Calculations on a rhombohedral thallium bismuth diselenide(11-20) slab (R-3m) (4.3 Å film) with PBE yield a surface energy per unit area of 0.18 J m⁻².
With PBEsol, we obtain for a neutral Cu-on-Li antisite in LiCuIn2Se4 (I-4) (32-atom cell) an average outward displacement of the defect's nearest neighbors of -0.095 Å and a maximum displacement of a host atom from its unrelaxed position of 0.096 Å.